Calculated properties

LDA run on Sn-doped polar orthorhombic (Pca2_1) Hf0.5Zr0.5O2 with Sn on 6.25% of the cation sites and uncompensated vacancies on 1.56% of the O sites, fully relaxed, one Hf15Zr15Sn2O63 SQS, uniform switching through the tetragonal P4_2/nmc structure (remark: not checked against measurements) finished: polarisation switching barrier = 51.1 meV per formula unit, relative energy of the reversed state (initial state = 0, dopants not redistributed) = 29.7 meV per formula unit, ferroelectric polarization Ps along c, half of the total reversal 2P_s = 51.5 μC cm⁻²
HSE06 on r2SCAN+rVV10 geometries run on polar orthorhombic (Pca21) HfO2 with Mg on 3.12% of the cation sites and compensating vacancies on 1.56% of the O sites, (111)-oriented film at +1% epitaxial strain, biaxial, one Hf31MgO63 special quasirandom structure, uniform switching through the t-phase (remark: not checked against measurements; the tetragonal structure is distorted) finished: polarisation switching barrier = 60.7 meV per formula unit
LDA run on polar orthorhombic (Pca21) ZrO2 with Ce on 6.25% of the cation sites, ε = -2% (biaxial), (111) film, Zr30Ce2O64 SQS supercell, uniform P reversal, spacer and polar layers trading places (remark: not checked against measurements) finished: polarisation switching barrier = 17.6 meV per formula unit, relative energy of the reversed state (initial state = 0, dopants not redistributed) = 0.0 meV per formula unit, ferroelectric polarization Ps along c, half of the total reversal 2P_s = 55.7 μC cm⁻²
HSE06 on r2SCAN+rVV10 geometries run on polar orthorhombic (Pca21) Hf0.5Zr0.5O2 with Al on 6.25% of the cation sites and compensating vacancies on 1.56% of the O sites, (111) film at 0% biaxial strain, one quasi-random Hf15Zr15Al2O63 cell, uniform polarization reversal with the polar and spacer layers swapping roles (remark: not checked against measurements; the band's highest image may be no saddle; may be too low, as this method's own top may lie elsewhere; another path to the same state is lower) finished: polarisation switching barrier = 33.2 meV per formula unit
r²SCAN run on polar orthorhombic (Pca21) HfO2 with Gd on 12.5% of the cation sites, Ti on 6.25% of the cation sites and compensating vacancies on 3.12% of the O sites, stress-free, one quasi-random Hf26Gd4Ti2O62 cell, lowest unconstrained path found for polarization reversal in 32 formula units (remark: not checked against measurements; the polar phase is strongly distorted) finished: polarisation switching barrier = 51.2 meV per formula unit
GGA-PBEsol run on wurtzite AlN with Gd on 8.33% of the cation sites, (0001) film at +3% biaxial strain, one quasi-random Al44Gd4N48 cell, lowest unconstrained path found for polarization reversal in 48 formula units (remark: not checked against measurements) finished: polarisation switching barrier = 59.9 meV per formula unit
r²SCAN run on polar orthorhombic (Pca2_1) Hf0.5Zr0.5O2, Ga on 3.12% of cation sites, Sc on 3.12% of cation sites, compensating O vacancies on 1.56% of O sites, stress-free cell, one SQS of composition Hf15Zr15GaScO63, uniform +P to -P reversal, polar ↔ spacer layers (remark: not checked against measurements; another path to the same state is lower) finished: polarisation switching barrier = 75.0 meV per formula unit
LDA run on polar orthorhombic (Pca21) ZrO2 with Sr on 3.12% of the cation sites and compensating vacancies on 1.56% of the O sites, (001) film at 0% biaxial strain, one quasi-random Zr31SrO63 cell, uniform polarization reversal with the polar and spacer layers swapping roles (remark: not checked against measurements) finished: polarisation switching barrier = 44.1 meV per formula unit, relative energy of the reversed state (initial state = 0, dopants not redistributed) = 22.4 meV per formula unit, ferroelectric polarization Ps along c, half of the total reversal 2P_s = 51.4 μC cm⁻²
r²SCAN run on polar orthorhombic (Pca2_1) ZrO2, Al on 6.25% of cation sites, Ge on 3.12% of cation sites, compensating O vacancies on 1.56% of O sites, fully relaxed, one Zr29Al2GeO63 SQS, uniform shift-across (SA) switching path through Pbcm, O passing through the cation planes (remark: not checked against measurements; the polar phase is strongly distorted) finished: polarisation switching barrier = 164.8 meV per formula unit, relative energy of the reversed state (initial state = 0, dopants not redistributed) = 15.3 meV per formula unit, ferroelectric polarization Ps along c, half of the total reversal 2P_s = 82.9 μC cm⁻²
GGA-PBEsol run on wurtzite ZnO with Be on 4.17% of the cation sites, stress-free, one quasi-random Zn46Be2O48 cell, lowest unconstrained path found for polarization reversal in 48 formula units (remark: not checked against measurements) finished: polarisation switching barrier = 54.9 meV per formula unit
LDA run on wz-AlN with a cation-site Er concentration of 4.17%, zero stress, one Al46Er2N48 SQS supercell, best unconstrained minimum-energy path found for switching 48 f.u. (remark: not checked against measurements) finished: polarisation switching barrier = 86.3 meV per formula unit
GGA-PBEsol run on polar orthorhombic (Pca21) HfO2 with Ba on 3.12% of the cation sites and compensating vacancies on 1.56% of the O sites, (111) film at +1% biaxial strain, one quasi-random Hf31BaO63 cell, lowest unconstrained path found for polarization reversal in 32 formula units (remark: not checked against measurements) finished: polarisation switching barrier = 52.3 meV per formula unit